Computed values

[r2SCAN+rVV10] orthorhombic Cu4NiPt3 (space group Amm2), Vac_Pt (q = 0) center (next to 5 Cu, 1 Ni and 6 Pt), 32-atom cell, from the pure elements (remark: doubtful: it includes the strain energy of another functional's geometry): defect formation energy = 1.6 eV
[GGA-PBEsol] triclinic AlGaSe3TeZn (space group P1), Vac_Se (q = 0) center (site 1 of 3), 35-atom cell, from the pure elements: defect formation energy = 2.7 eV
[HSE] monoclinic La2MoO6 (space group P2_1/c), Mo_La (q = 0) center, 36-atom cell, from the pure elements: defect formation energy = 6.4 eV
[WC] GaAl5As6 (space group P2), neutral As interstitial, 24-atom cell, from the pure elements (remark: doubtful: it includes the strain energy of another functional's geometry): defect formation energy = 3.6 eV
[r2SCAN+D3(BJ)] monoclinic germanium carbide (space group P2/m), O_i (q = 0) center, 32-atom cell, Ge-rich: defect formation energy = -2.3 eV
[GGA-PBEsol] ZnB2CrO6 (space group R-3), neutral Cr vacancy, 40-atom cell, from the pure elements: defect formation energy = 9.5 eV
[LDA] orthorhombic Pb3Se3SnTe (space group Amm2), Vac_Se (q = 0) center (next to 4 Pb and 2 Sn), 32-atom cell, from the pure elements (remark: doubtful: it includes the strain energy of another functional's geometry): defect formation energy = 2.6 eV
[PET-OMAD-S (machine-learned potential)] hexagonal GaInS3 (space group P6_1), Vac_S (q = 0) center (site 2 of 3), 30-atom cell, from the pure elements: defect formation energy = 2.0 eV
[SevenNet-l3i5 (machine-learned potential)] tetragonal CrNbNi14 (space group P4/mmm), Nb_Ni (q = 0) center (site 5 of 5), 32-atom cell, from the pure elements: defect formation energy = -0.2 eV
[rev-vdW-DF2] orthorhombic Al3As3In2Sb2 (space group Imm2), Vac_As (q = 0) center (site 1 of 3), 50-atom cell, from the pure elements (remark: doubtful: it includes the strain energy of another functional's geometry): defect formation energy = 2.2 eV
[GGA-PBEsol] trigonal AlGa2In5N8 (space group P3m1), Vac_N (q = 0) center (site 7 of 8), 48-atom cell, from the pure elements: defect formation energy = 1.4 eV
[r²SCAN] monoclinic Ba4S2Sb (space group P2_1/m), H_i (q = 0) center, 28-atom cell, from the pure elements: defect formation energy = -1.3 eV
[r²SCAN] rhombohedral As4S3SiY8 (space group R-3m), As_S (q = 0) center, 32-atom cell, from the pure elements: defect formation energy = 1.1 eV
[PET-MAD-S 1.6 (machine-learned potential)] monoclinic La7Pt4Ru (space group Cm), Vac_La (q = 0) center (site 1 of 7), 36-atom cell, from the pure elements: defect formation energy = 2.2 eV
[HSE] monoclinic As3Ga7InP5 (space group Cm), Vac_P (q = 0) center (site 5 of 5), 32-atom cell, from the pure elements (remark: doubtful: it includes the strain energy of another functional's geometry): defect formation energy = 3.5 eV
[HSE] orthorhombic FeGa12Mn (space group Amm2), Vac_Ga (q = 0) center (next to 2 Fe and 9 Ga), 28-atom cell, from the pure elements (remark: doubtful: it includes the strain energy of another functional's geometry): defect formation energy = 0.4 eV
[OFR2] monoclinic Ga2SSe2 (space group Cc), Vac_Se (q = 0) center (site 1 of 2), 30-atom cell, from the pure elements (remark: doubtful: it includes the strain energy of another functional's geometry): defect formation energy = 2.8 eV
[PBEsol+D3] monoclinic Mg3S5SeZn3 (space group Cm), Zn_Mg (q = 0) center (next to 4 S), 36-atom cell, from the pure elements (remark: doubtful: it includes the strain energy of another functional's geometry): defect formation energy = 1.4 eV
[GGA-PBEsol] trigonal Au4In3SbSn2 (space group P3m1), Sn_Au (q = 0) center (next to 1 Au, 1 In and 6 Sn), 30-atom cell, from the pure elements: defect formation energy = 0.8 eV
[HSE] triclinic Al8Co3Cu3 (space group P-1), Vac_Co (q = 0) center (13-fold site), 28-atom cell, from the pure elements (remark: doubtful: it includes the strain energy of another functional's geometry): defect formation energy = 0.9 eV
[r2SCAN+D3(BJ)] S (space group P212121), neutral S vacancy (site 2 of 4), 32-atom cell, from the pure elements: defect formation energy = 0.2 eV
[r²SCAN] ScCoNiGa (space group F-43m), neutral Co-on-Sc antisite, 32-atom cell, from the pure elements: defect formation energy = 1.3 eV
[r²SCAN] monoclinic B2FeO4 (space group C2/c), Vac_O (q = 0) center (4-fold site), 28-atom cell, from the pure elements (remark: not the ground state): defect formation energy = 6.1 eV
[LDA] monoclinic Al5As7In3P (space group Pm), Vac_In (q = 0) center (site 2 of 3), 32-atom cell, from the pure elements (remark: doubtful: it includes the strain energy of another functional's geometry): defect formation energy = 3.7 eV